DFT results

We ran r2SCAN+SOC on a neutral Au vacancy (6-fold site) in Au5AgGa2 (I4/mcm) (32-atom cell, from the pure elements) (remark: doubtful: it includes the strain energy of another functional's geometry) and found that its defect formation energy is 0.09 eV. We ran SevenNet-l3i5 (machine-learned potential) on Co3Pt2Ni4 (C2/m) and found that its volume is 12.0 Å3/atom. When the (110) surface of HfZr4Zn5 (P4/mmm) (9.3 Å film) is calculated with r2SCAN, the mean distance to the closest neighbouring atom is 2.850 Å, the slab thickness d between the centres of the outermost atoms is 7.124 Å and the shortest interatomic distance is 2.805 Å. We ran LDA on the TiPtNiZn (100) surface (I-4m2, No. 119) (7.6 Å thick) (remark: doubtful: it includes the strain energy of another functional's geometry) and found that its E_surf is 2.38 J m⁻². When Ru2Ni3Al5 (Cmmm, No. 65) is calculated with HSE06, the volume is 12.4 Å3/atom. We ran r2SCAN on NaIBr3 (P-1, No. 2) (remark: doubtful) and found that its effective mass of electrons is 1.53 mₑ. We ran BEEF-vdW on the (110) surface of Rh8Cu (I4/mmm) (5.6 Å film) (remark: doubtful: it includes the strain energy of another functional's geometry) and found that its E_surf is 2.16 J m⁻². We ran PET-OMat-S (machine-learned potential) on Ba3Pd2Cd2 (Immm) and found that its volume is 33.7 Å3/atom. We ran r2SCAN on the point defect Mg_i^{0} in BaMg11Zn (C2/m, No. 12) (52-atom simulation cell) and found that its maximum atomic displacement in the host lattice is 1.999 Å. When the (001) surface of Na2Cu2ZrS4 (C2/m) (13.0 Å film) is calculated with HSE12s, the calculated direct gap E_g,dir is 1.003 eV. We ran HSE06 on Pt substituting for P in CuPN2 (I-42d) (10% Pt) and found that its calculated maximum bandgap in the neighbourhood of the Fermi energy is 1.621 eV, its calculated E_gap (HOMO-LUMO) is 0.803 eV, its total spin magnetic moment of the cell is 1 Bohr magnetons and its largest single-site spin moment (m_max) is 0.391 Bohr magnetons. We ran HSE12s on the LaTiGe (100) surface (P4/nmm, No. 129) (4.1 Å thick) and found that its net spin moment is 0.46 μ_B/atom. When the point defect P_S (site 4 of 5) in MgPb3S4 (C2/m, No. 12) (1/24 substitution) is calculated with PBEsol, the lattice parameter along the a axis is 6.976 Å, the b-axis lattice constant is 4.018 Å, the lattice constant c is 26.98 Å, the ⟨d⟩ from the doped site to its 6 NNs is 2.779 Å and the atomic volume change ΔΩ/Ω_0 is -0.100 %. When Sn5Si3Ge8 (Pm) is calculated with PET-OMat-S (machine-learned potential), the incompressibility is 51 GPa. When the point defect Sn_Bi in Y6CuBi2 (P31m, No. 157) (1/6 substitution) is calculated with HSE06, the mean density of states in a window of roughly ±0.4 eV centred on E_F is 0.578 states/eV per atom, the spin polarization ratio near the Fermi energy is 11.56 %, the total spin magnetic moment of the cell is 15.78 Bohr magnetons and the largest single-site spin moment (m_max) is 0.523 Bohr magnetons. When the (010) surface of Sr2HfTe4 (Pbam) (19.7 Å film) is calculated with PBEsol, the calculated direct gap E_g,dir is 0.544 eV.